Simulation summary

r²SCAN+U run on MnCrO4 (P2/c) finished: formation energy per atom = -1.91 eV atom⁻¹
r2SCAN run on hafnium indium tin boride (Hf4InSnB2) (P-6m2, #187) finished: formation energy per atom = -0.57 eV atom⁻¹
r2SCAN run on titanium rhodium silicide (Ti3Rh2Si3) (Cmcm, #63) finished: formation energy per atom = -0.92 eV atom⁻¹
r²SCAN+rVV10 run on potassium copper chloride (KCu2Cl4) (Fddd, #70) finished: formation energy per atom = -1.14 eV atom⁻¹
r2SCAN run on cerium protactinium plutonium nitride (Ce3Pa2PuN6) (C2/m, #12) finished: formation energy per atom = -1.75 eV atom⁻¹
r2SCAN run on zirconium germanide (Zr3Ge) (I-4, #82) finished: formation energy per atom = -0.58 eV atom⁻¹
r2SCAN run on Pd6SiBi2 (Immm, #71) finished: formation energy per atom = -0.33 eV atom⁻¹
r2SCAN run on Li2PdP2O7 (Imma, #74) finished: formation energy per atom = -2.15 eV atom⁻¹